| crystal | symmetry | case | functional | remark | result |
|---|---|---|---|---|---|
| InGaZnO$_4$ (amorphous, quench rate = 270 K/ps) | - | O atom (bonded to 1 In and 2 Ga; 2.46 Å from the defect) at interstitial H (charge -1; as H on metal; nearest metals Ga at 1.7 Å, In at 2.3 Å, Ga at 2.5 Å, Ga at 2.6 Å and Zn at 3.1 Å) | LAK on r2SCAN geometries | such values missed their lab check; a learned potential made the glass; usually not the lowest form at this charge | C_Q (e²qQ/h) of ¹⁷O 5.76 MHz |
| AlMe3 adsorbed on hydroxylated monoclinic HfO2(-111), with 2.3 terminal OH, 2.3 bridging OH and 2.3 H2O per nm² | - | associative (non-dissociative) adsorption at 0.76 nm⁻² | r2SCAN+rVV10 | a bond of the surface opens | distortion energy of the surface on adsorption 0.73 eV; adsorbate preparation energy 0.51 eV; ΔE$_{int}$ of the deformed adsorbate and slab -2.89 eV; nonlocal dispersion contribution to the adsorption energy -0.40 eV |
| Si–Ge bond cleavage in Si(SiH$_3$)$_2$(OH)-GeH$_3$ (a cluster model of SiGe) by OH⁻ in aqueous solution | - | 3 extra explicit H2O, [etchant] = 1 M, direct route, no adduct | ωB97M-V/C-PCM//B3LYP-D4 | this method missed its lab check; ωB97M-V's barriers for Ge and SiGe are far above those from measured etch rates | Gibbs energy of activation at 25 °C taken as the largest increase from the reactants or any preceding minimum 52.3 kJ mol⁻¹; base-10 logarithm of the per-bond Eyring rate in s⁻¹ at 25 °C and an etchant concentration of 1 mol L⁻¹ 3.6 |
| H migration at Pd(100) (toward the bulk) | - | H areal density 1.6 nm⁻², from the energetically preferred site in the top 2.15 Å to that 2.15–4.3 Å below the surface | RPBE on rescaled rev-vdW-DF2 geometries | - | zero-point-exclusive overall barrier height 0.20 eV |
| PF$_3$-covered Si-terminated MnP-type RhSi(011) (cell setting b < a < c) | - | supercell area of 1.58 nm² | harmonic free energies on optB88-vdW//rev-vdW-DF2 | not checked against measurements; rough, and ignores reactions | equilibrium surface coverage at 200 °C under 10 Pa of PF$_3$ 0.0 per nm²; equilibrium surface coverage at 300 °C under 10 Pa of PF$_3$ 0.0 per nm²; equilibrium surface coverage at 400 °C under 10 Pa of PF$_3$ 0.0 per nm² |
| bare Cu(111) | - | butylphosphonic acid adsorbed, 1.48 nm² cell | transition-state theory on rev-vdW-DF2//r2SCAN+rVV10 | this method missed its lab check on desorption | activation energy of non-dissociative desorption at 250 °C (Arrhenius) 0.97 eV; log10 of the rate constant for non-dissociative desorption in s⁻¹ at 150 °C 7.0; log10 of the rate constant for non-dissociative desorption in s⁻¹ at 250 °C 9.2; log10 of the rate constant for non-dissociative desorption in s⁻¹ at 350 °C 10.7; log10 of the rate constant for non-dissociative desorption in s⁻¹ at 450 °C 11.7 |
| isolated neutral H–Cl diatomic system | - | lowest electronic state found, relative to the separated-atom limit | scalar-relativistic PBE0 | not checked against measurements | E$_{int}$ at R = 0.6 Å 31.27 eV; E$_{int}$ at R = 0.7 Å 15.03 eV; E$_{int}$ at R = 0.8 Å 5.737 eV; E$_{int}$ at R = 0.9 Å 0.489 eV; E$_{int}$ at R = 1 Å -2.376 eV; E$_{int}$ at R = 1.1 Å -3.826 eV |
| gaseous AsClBr2 | - | name: dibromochloroarsine | r2SCAN-D4//ωB97X-D3(BJ) | this method's mean absolute error is over its lab check's limit | vertical ionization energy 10.02 eV |
| amorphous In-Ga oxide (In:Ga = 3:1) | - | O atom (bonded to 3 In and 1 Ga at 2.10 to 2.19 Å), defect-free, quenched sample 4 | LAK on r2SCAN geometries | such values missed their lab check; a learned potential made the glass | C_Q (e²qQ/h) of ¹⁷O -1.33 MHz |
| α-cristobalite SiO$_2$(101) surface with a single-silanol density of 4.9 nm⁻² | - | reaction O-Sn(NMe2)3* + H2O → O-Sn(NMe2)2(OH)* + HNMe2 (co-reactant's ligand exchange; following O-H* + Sn(NMe2)4 → O-Sn(NMe2)3* + HNMe2; the grafted Sn is bonded to one O of the surface), 1.63 nm² supercell | rev-vdW-DF2//r2SCAN+rVV10 | r2SCAN+rVV10 missed its lab check on barriers; a barrierless path may exist; a lower path may exist | activation barrier from the adsorbed state 0.22 eV; ΔE$_{TS}$ with reactants at infinite separation as reference -0.49 eV; reverse activation energy from the adsorbed products 0.24 eV; overall energy barrier including desorption (largest rise from any state to a later one) 0.68 eV |
| 4H-SiC:Ga (P63mc, [Ga] = 1.0×10²¹ cm⁻³, 2.08% of Si sites) | - | periodic array of neutral dopants, site beside 4 C (hexagonal), at the undoped r2SCAN lattice, site symmetry 3m | r²SCAN | the same calculation in HSE06 missed its lab check; another form is close in energy, and other methods may prefer it | change in conductivity effective mass on including SOC (pristine host, rigid-band model, same hole density) 0.0 % |
| reaction SbBr$_3$⁺(g) → SbBr$_2$(g) + Br⁺(g) | - | - | ωB97M-V//ωB97X-D3(BJ) | not checked against measurements | 0 K dissociation energy 4.64 eV |
| initially bare Ru(0001), after adsorbing 11.9 O per nm² | - | reaction O(g) → O(surface), 0.76 nm² cell | RPBE//r2SCAN+rVV10 | r2SCAN+rVV10 missed its lab check | average reaction energy from zero to this coverage -4.93 eV |
| the gas-phase dissociative electron attachment e⁻ + MoO2Cl(OEt) → MoOCl(OEt)⁻ + O | - | - | PBE0-D3(BJ)//ωB97X-D3(BJ) | not checked against measurements | minimum energy thermochemically required for the reaction at 0 K 4.74 eV |
| wurtzite AlN | P63mc | O on N's site next to a vacancy of Al, charge 0, spin 1, about Cs symmetry, nucleus: N with 3 Al at 1.87 to 1.88 Å, with the most spin, mean of 2 alike | HSE06 | - | N$_p$↑ − N$_p$↓ in the atom's PAW sphere 0.484 electrons |
| the gas-phase reaction Co(C2Me2)(CO)2(NO) → Co(CO)2(NO) + butyne | - | C2Me2: 2-butyne, butyne: 2-butyne | a collision-limit estimate on PBE0-D3(BJ) | not checked against measurements; the functionals disagree widely | log₁₀ of the upper-bound high-pressure-limit rate coefficient in s⁻¹ at 200 °C 8.5; log₁₀ of the upper-bound high-pressure-limit rate coefficient in s⁻¹ at 300 °C 10.2; log₁₀ of the upper-bound high-pressure-limit rate coefficient in s⁻¹ at 400 °C 11.4 |